{"formula": "L12 In3Y", "xc": "DFT-LDA", "νH": 0.302, "polycrystalline longitudinal elastic wave velocity vl [km s⁻¹]": 3.816, "vt (polycrystal) [km s⁻¹]": 2.032, "Debye temperature ΘD from the average sound velocity [K]": 237.7}